Re2WV2 [#166] by DFT (LDA) (remark: doubtful: it includes the strain energy of another functional's geometry) => E_form -0.2 eV atom⁻¹
ordered AlP0.5As0.5 [#31], -2.4% [010] uniaxial strain by DFT-PBEsol => static ε_r 11